Task: estimate the B3LYP-D4/C-PCM result for the 2nd TS of Al-O scission in Al2O3 wet etching (etchant HCl, water solvent, cluster model AlF2(H2O)-OAl(OH)2(H2O)) (3 further explicit waters, etchant at 1 mol/L, its parts already together, a path on which the metal first binds the new group; at this point: Al-O breaks).
Answer: Al-O distance (bond to the leaving group) 2.890 Å and magnitude of the imaginary frequency 66 cm-1

Task: estimate the ωB97X-D3(BJ) result for the product complex of the gas-phase ligand exchange Nb(CH3O)5 + AlH3 → NbH(CH3O)4 + AlH2(CH3O) (singlet).
Answer: Al-O distance (bond that the reaction forms) 1.83 Å and Al-O Mayer bond order (bond that the reaction forms) 0.67

Q: What does B3LYP-D4/C-PCM give for the third transition state in the aqueous cleavage of the Al-O bond of AlF2(H2O)-OAl(OH)2(H2O) (a cluster model of Al2O3) by H2O2 (keeping its O-O bond) (3 further explicit waters, etchant at 1 mol/L, a path on which the metal first binds the new group; at this point: Al-O breaks)?
A: The Al-O distance (bond to the leaving group) is 2.734 Å and the magnitude of the imaginary frequency is 82 cm-1.

Task: estimate the B3LYP-D4/C-PCM result for the intermediate in the aqueous cleavage of the Al-O bond of Al(OH)2(H2O)-OAl(OH)2(H2O) (a cluster model of Al2O3) by acetic acid (3 further explicit waters, etchant at 1 mol/L, a path on which the metal first binds the new group; at this point: with the bond whole and a new group other than water on the metal).
Answer: Al-O distance (bond to the leaving group) 1.834 Å

Task: estimate the ωB97X-D3(BJ) result for the reactant complex of the gas-phase ligand exchange Pt(acac)2 + Al(CH3)3 → Pt(acac)(CH3) + Al(acac)(CH3)2 (singlet; acac: acetylacetonate).
Answer: Al-O distance (bond that the reaction forms) 2.04 Å and Al-O Mayer bond order (bond that the reaction forms) 0.34

Task: estimate the B3LYP-D4/C-PCM result for aqueous [AlF2(H2O)3-OH2]⁺ (before the bond indicated by the dash is attacked).
Answer: Al-O distance (bond to the leaving group) 1.964 Å

Q: What does ωB97X-D3(BJ) give for gaseous AlOF2 (name: difluorooxoaluminium)?
A: The Al-O distance is 1.730 Å, the Al-F distance (center to ligand) is 1.637 Å, the F-Al-F angle is 122 degrees and the F-Al-O angle is 119 degrees.

Q: What does ωB97X-D3(BJ) give for an intermediate of the gas-phase ligand exchange Ni(acac)2 + AlH3 → NiH(acac) + AlH2(acac) (triplet, with both the old and the new bonds; acac: acetylacetonate)?
A: The Al-O distance (bond that the reaction forms) is 1.85 Å and the Al-O Mayer bond order (bond that the reaction forms) is 0.59.

Task: estimate the ωB97X-D3(BJ) result for the transition state of the gas-phase ligand exchange Ir(acac)(CO)2 + Al(CH3)3 → Ir(CH3)(CO)2 + Al(acac)(CH3)2 (singlet path; acac: acetylacetonate).
Answer: Al-O distance (forming bond) 1.90 Å and Al-O Mayer bond order (forming bond) 0.50

Q: What does ωB97X-D3(BJ) give for the gas-phase protolysis Al(CH3)2Cl + CH3OH → Al(CH3O)(CH3)Cl + CH4?
A: The Al-O distance (new bond in the first product) is 1.68 Å, the Al-O Mayer bond order (new bond in the first product) is 1.20, the Hirshfeld charge on the Al in the first product is 0.61 e, the H-C distance (new bond in the second product) is 1.10 Å and the H-C Mayer bond order (new bond in the second product) is 1.00.

Task: estimate the ωB97X-D3(BJ) result for the transition state of the gas-phase reaction Al(CH3CH(CH3)O)(CH3)2 + Si(OH)3(Si(OH)3) → Al(Si(OH)3)(CH3)2 + Si(OH)3(OCH(CH3)2) (singlet path, step 1 of 2; second reactant: a molecular model of an oxygen vacancy, which is an Si-Si bond; surface modeled: silica) (remark: another of the model's groups binds in the highest saddle, which may lie too low).
Answer: Al-O distance (bond that the reaction breaks) 1.92 Å, Al-O Mayer bond order (bond that the reaction breaks) 0.50, Si-Si distance (bond that the reaction breaks) 2.97 Å, Si-Si Mayer bond order (bond that the reaction breaks) 0.38, Al-Si distance (bond that the reaction forms) 3.18 Å and Al-Si Mayer bond order (bond that the reaction forms) 0.06

Q: What does B3LYP-D4/C-PCM give for TS2 (Al–O bond cleavage, Al2O3 model cluster AlF2(H2O)-OAl(OH)2(H2O), aqueous HF + H3O⁺ etchant) (3 further explicit waters, etchant at 1 mol/L, its parts already together, a path on which the metal first binds the new group; at this point: Al-O breaks)?
A: The Al-O distance (bond to the leaving group) is 2.761 Å and the magnitude of the imaginary frequency is 89 cm-1.

Task: estimate the r2SCAN meta-GGA result for the Al-O pair (Al on Rh's site and interstitial O) in Rh (Fm-3m) (108-site supercell).
Answer: Al-O distance (in the most stable configuration found) 1.76 Å